According to r2SCAN+rVV10, a w-AlN(0001) parallel-plate capacitor (NiAl(110) plates, shorted, V = 0) (8 cation planes thick, CsCl-type NiAl strained to fit the film, abrupt single-domain model, polarized from bottom to top, with one N moved from the film's outermost layer into the electrode at the top interface, one per 42 Å², neutral cell) (remark: not checked against measurements; the electrode is strained by up to 6.0%; includes a slide or shear of the stack; includes the electrode's rearranging) has an energy cost of moving the N atom from the film into the electrode of 4.56 eV.

At the r2SCAN+rVV10 level, a wurtzite Al0.67Sc0.33N(0001) thin-film capacitor with its top and bottom Mo(110) electrodes shorted together (8 cation planes thick, ordered alloy with zigzag chains of the rarer cation, bcc Mo strained to fit the film, abrupt single-domain model, polarized from bottom to top, with one N moved from the film's outermost layer into the electrode at the top interface, one per 83 Å², neutral cell) (remark: not checked against measurements) shows an energy cost of moving the N atom from the film into the electrode of 2.12 eV, a defect-induced change in total Bader electron population of the bottom electrode's host atoms of 0.04, a Bader electron transfer from the defect to the top electrode atoms of -1.22, a Bader charge of the shifted N atom of -1.35 e and a z-depth of the moved N relative to the electrode's first metal plane (positive into the electrode) of 0.91 angstrom.

At the RPBE on r2SCAN+rVV10 geometries level, a wurtzite-phase Al0.67Sc0.33N (0001) layer between two grounded Ti-terminated TiN (111) contacts (8 cation planes thick, ordered alloy with zigzag chains of the rarer cation, rock-salt TiN strained to fit the film, abrupt single-domain model, polarized from bottom to top, with one N moved from the film's outermost layer into the electrode at the bottom interface, one per 55 Å², neutral cell) (remark: not checked against measurements; the electrode is strained by up to 5.6%) shows an energy cost of moving the N atom from the film into the electrode of 7.87 eV.

At the RPBE on r2SCAN+rVV10 geometries level, a w-AlN(0001) parallel-plate capacitor (RhAl(110) plates, shorted, V = 0) (8 cation planes thick, CsCl-type RhAl strained to fit the film, abrupt single-domain model, polarized from bottom to top, with one N moved from the film's outermost layer into the electrode at the top interface, one per 83 Å², neutral cell) (remark: not checked against measurements; the electrode is strained by up to 6.4%) shows an energy cost of moving the N atom from the film into the electrode of 4.49 eV.